Simulation summary

| compound | symmetry | functional | average volume per atom [Å^3/atom] |
|---|---|---|---|
| Fe2BaN2 | No. 139 | DFT-r2SCAN | 13.8 |
| MoBaS4 | No. 88 | DFT-r2SCAN | 28.7 |
| sodalite-type LaB3C3 | - | DFT-r2SCAN | 8.5 |
| LiInRh4O8 | F-43m | DFT-r2SCAN | 11.6 |